Calculations on type-B CoSi<sub>2</sub> on silicon doped at 2.4 × 10²⁰ cm⁻³ with aluminum occupying 1/3 of the sites in plane 1 with PBE yield an electron barrier height of 0.481 eV, an ideal work of adhesion of 2.76 J/m², a depth of E<sub>F</sub> in the slab's own bands of 0.00 eV, a log10 of the n-type contact resistance-area product of -8.70 Ω cm² and a log₁₀ ρ<sub>c</sub>,p of -8.99 Ω cm².

Calculations on EuSrBr<sub>2</sub>F<sub>2</sub> (space group P4mm) with r2SCAN+rVV10 yield a density of 5.70 g/cc, an energy above the convex hull of competing phases of 0 meV atom⁻¹ and a cohesive energy E<sub>c</sub> of 4.89 eV/atom.